{"formula": "Si at the Σ5 (310)[001] symmetric tilt grain boundary in bcc Ta", "case": "one solute atom per 1.04 nm²", "xc": "DFT-r2SCAN", "remark": "not checked against measurements; the host has moments that may be an artifact; the cut leaves faces that lie above the crystal's plain ones", "surface segregation energy from a substitutional site in bulk Ta, solute at its most stable site on either fracture surface (negative if bound) [eV]": -1.91}